Computed values

When CaMg$_2$Mn$_2$(CN$_2$)$_5$ [P$\bar{1}$, #2] is calculated with r2SCAN+rVV10, the E$_{form}$ is -0.66 eV per atom. When Li$_4$CuGa$_2$SbS$_8$ [Pc, #7] is calculated with r2SCAN+rVV10, the magnetic moment is 0.00 μ_B/atom. When Cr$_2$Al (110) [I4/mmm, #139] is calculated with r2SCAN, the γ$_{surf}$ is 2.03 J/m2. When Sc$_2$ON (100) [I4$_1$/amd, #141] is calculated with PBEsol, the γ$_{surf}$ is 1.36 J/m2. We ran r2SCAN on rubidium peroxide [Immm, #71] and found that its bulk modulus B is 30 GPa. We ran r2SCAN+U+rVV10 on the (0001) surface of MnCrHfO7 [P-3] and found that its E$_{vac}$ − E$_{VBM}$ (semilocal DFT) is 9.17 eV and its semilocal EA is 6.58 eV. When Ti$_7$O$_{13}$ [C2/m, #12] is calculated with r2SCAN, the G-modulus is 72 GPa and the elastic modulus is 192 GPa. When RbLa4InTe4 [P2/m] is calculated with r2SCAN+rVV10, the surface energy of the most stable facet and termination is 0.29 J/m2 and the electron work function for the energetically most favorable surface orientation and termination is 2.59 eV. We ran r2SCAN on Ti2Pt2AlSb [P-4m2] and found that its magnetic moment is 0.00 μ_B/atom. We ran r2SCAN on Mg$_5$Tc$_2$N$_8$ [Pm, #6] and found that its bulk modulus B is 96 GPa. We ran r2SCAN on Hf$_{26}$N$_{35}$ [C2/m, #12] and found that its mass density is 10.53 g/cc, its energy above the convex hull of competing phases is 43 meV atom⁻¹, its cohesion energy is 7.28 eV per atom and its DOS at the Fermi level is 0.12 per eV per atom. When ordered In$_{0.5}$Al$_{0.5}$Cl$_2$ [P2$_1$2$_1$2$_1$, #19] is calculated with r2SCAN, the G-modulus is 4 GPa and the elastic modulus is 10 GPa. We ran r2SCAN on NiPb (001) [P4/nmm, #129] (remark: on the first side of (001), nearest to Ni and Pb) and found that its r²SCAN barrier height E$_b$ for dissociative chemisorption of gaseous H$_2$ is 1.68 eV and its transition-state (TS) energy for H$_2$ splitting at the r2SCAN level is 1.68 eV. When Sr$_4$PtBO$_3$N [Imm2, #44] is calculated with r2SCAN+rVV10, the mean atomic volume is 18.7 Å³/atom. When CoTi$_2$Te$_4$ [P2/c, #13] is calculated with r2SCAN, the E$_{form}$ is -0.62 eV per atom. When Ni(BF$_4$)F [Pnma, #62] is calculated with r2SCAN+U+rVV10, the E$_{form}$ is -2.65 eV per atom. When Ta$_5$ReSi$_2$ [P$\bar{4}$m2, #115] is calculated with r2SCAN, the magnetic moment is 0.00 μ_B/atom. When Mg$_2$VO$_3$ [Immm, #71] is calculated with r2SCAN+U, the computed electronic band gap is 2.56 eV. When Na$_3$Ag$_3$As$_2$ [R$\bar{3}$m, #166] is calculated with HSE06, the magnetic moment is 0.00 μ_B/atom. When Pb$_2$Mg$_{31}$Zr$_{15}$O$_{64}$ [Pm, #6] is calculated with r2SCAN, the computed electronic band gap is 2.02 eV. When SnGe$_2$S$_5$ [I4$_1$md, #109] is calculated with r2SCAN+rVV10, the mean atomic volume is 24.6 Å³/atom. We ran PBEsol on ScZr$_2$Cu$_2$ [I4/mmm, #139] and found that its magnetic moment is 0.00 μ_B/atom. When FeIrSn [F$\bar{4}$3m, #216] (elements: metals) is calculated with r2SCAN, the ΔE for the lowest-energy site swap of two unlike atoms is 1.15 eV. We ran PBEsol on NiGaGe [R-3m] and found that its E$_{form}$ is -0.32 eV per atom. We ran r2SCAN on LiScZr2N4 [R-3m] and found that its mean atomic volume is 11.7 Å³/atom. When Tl$_2$WO$_6$ (100) [P2$_1$/c, #14] is calculated with r2SCAN, the ionization potential (IP) is 7.33 eV. When CdSn27O42 [R3] is calculated with rev-vdW-DF2, the mean atomic volume is 17.2 Å³/atom. When sodium bismuth sulfide [I4$_1$/amd, #141] is calculated with r2SCAN+rVV10, the E$_{form}$ is -0.87 eV per atom. We ran HSE06 on Na$_6$Mg$_2$Al$_2$HfSnO$_{12}$ [C2, #5] and found that its computed E$_{gap}$ with SO coupling is 5.38 eV. We ran r2SCAN on YIn3S6 [P21/m] and found that its shallow-donor binding energy in the hydrogenic effective-mass approximation is 8.14 meV, its hydrogenic donor radius is 44.1 Å and its total (electronic + ionic) dielectric constant ε$_0$ for screening of a point charge is 20.0. We ran r2SCAN on Hf4Si3As5 [Pmm2] and found that its G-modulus is 80 GPa and its elastic modulus is 199 GPa. We ran r2SCAN+rVV10 on BaHgS$_2$ (111) [Pmc2$_1$, #26] (remark: perhaps lowered by a distortion) and found that its γ$_{surf}$ is 0.64 J/m2.